First-principles data

PET-OMAD-S+D3(BJ) (machine-learned potential) gives monoclinic Te$_{2}$Se (C2, monoclinic) (remark: doubtful) an alloy formation energy referenced to the P3121 phases of tellurium and selenium of -28.85 meV atom⁻¹.